DFT results

HfMn3 (P3m1, no. 156), (10-10) slab / RPBE (remark: on the Hf2Mn side of (10−10), next to Hf and Mn) / RPBE activation energy for N2* dissociation 0.90 eV / final-state energy EFS for N2 dissociation (adjacent fragments, RPBE) -3.54 eV
LaAu2In3 (C2/m) / r2SCAN / mean atomic volume 24.2 Å3/atom
AuScO2 (R-3m, no. 166) / r2SCAN / mass density 8.24 g/cm3 / E_hull (compound itself excluded from the hull) 18 meV/atom / cohesive energy 5.71 eV/atom
BaGeTeO6 (P312, no. 149), start: r²SCAN / GW (G₀W₀@r2SCAN) / calculated energy band gap 6.11 eV
MnFe4B2P (I4/mcm), (102) surface, slab: large / r2SCAN / r²SCAN ΔE_ads(F) -1.214 eV
Nb4W2Mo3 (P-3m1, no. 164) / r2SCAN / magnetic moment 0.00 μ_B/atom
ordered AgIn0.5Ga0.5Te2 (I-4, no. 82) / r2SCAN / mean atomic volume 32.4 Å3/atom
Ba11Sr4PdO16 (I4/mmm), (112) surface / PBEsol (remark: perhaps lowered by a distortion) / γ_surf 0.55 J/m^2